r2SCAN run on tetragonal LaPd₂Zn₄ in No. 136 finished: Pd NQCC (absolute value) = 250 MHz, highest Pd NQR frequency = 74.8 MHz, principal EFG component Vzz at the Zn site = 4.80 ×10²¹ V/m², EFG asymmetry parameter η at the Zn site = 0.20, Zn NQCC (absolute value) = 14.2 MHz, highest Zn NQR frequency = 4.22 MHz
r2SCAN run on trigonal BiGaTeO₆ in No. 149 finished: Ga NQCC (absolute value) = 8.88 MHz, highest Ga NQR frequency = 4.44 MHz, principal EFG component Vzz at the Te site = 2.91 ×10²¹ V/m², EFG asymmetry parameter η at the Te site = 0.00, principal EFG component Vzz at the O site = 9.94 ×10²¹ V/m², EFG asymmetry parameter η at the O site = 0.95
r2SCAN+rVV10 run on monoclinic CuClF₄ in No. 13 finished: Cl NQCC (absolute value) = 151 MHz, highest Cl NQR frequency = 75.8 MHz
r2SCAN run on orthorhombic CaMnP₂ in No. 62 finished: Mn NQCC (absolute value) = 20.6 MHz, highest Mn NQR frequency = 6.16 MHz
r2SCAN run on orthorhombic NaLiTi₃O₇ in No. 69 finished: Li NQCC (absolute value) = 0.083 MHz, highest Li NQR frequency = 0.045 MHz
r2SCAN+rVV10 run on NaTlInCl6 in P-31c finished: Cl NQCC (absolute value) = 22.3 MHz, highest Cl NQR frequency = 11.8 MHz
r2SCAN run on Cu2ZnSiTe2Se2 in C2 finished: Zn NQCC (absolute value) = 5.52 MHz, highest Zn NQR frequency = 1.66 MHz, principal EFG component Vzz at the Si site = 0.37 ×10²¹ V/m², EFG asymmetry parameter η at the Si site = 0.89, principal EFG component Vzz at the Te site = 41.2 ×10²¹ V/m², EFG asymmetry parameter η at the Te site = 0.42
r2SCAN run on Y2CoCuGe4 in Amm2 finished: Cu NQCC (absolute value) = 1.73 MHz, highest Cu NQR frequency = 0.875 MHz
r2SCAN run on La3In2Ge in P-3m1 finished: Ge NQCC (absolute value) = 39.3 MHz, highest Ge NQR frequency = 6.55 MHz
r2SCAN run on tetragonal Zr₂Pd₂Bi in No. 127 finished: Pd NQCC (absolute value) = 81.7 MHz, highest Pd NQR frequency = 23.0 MHz, principal EFG component Vzz at the Bi site = -18.9 ×10²¹ V/m², EFG asymmetry parameter η at the Bi site = 0.00, Bi NQCC (absolute value) = 193 MHz, highest Bi NQR frequency = 32.2 MHz
r2SCAN run on rhombohedral Rh₃Ga₂Al₂ in No. 166 finished: Al NQCC (absolute value) = 7.16 MHz, highest Al NQR frequency = 2.15 MHz
r2SCAN run on orthorhombic ZnGaAl in No. 38 finished: Ga NQCC (absolute value) = 15.1 MHz, highest Ga NQR frequency = 7.67 MHz, principal EFG component Vzz at the Al site = 0.36 ×10²¹ V/m², EFG asymmetry parameter η at the Al site = 0.63, Al NQCC (absolute value) = 1.29 MHz, highest Al NQR frequency = 0.362 MHz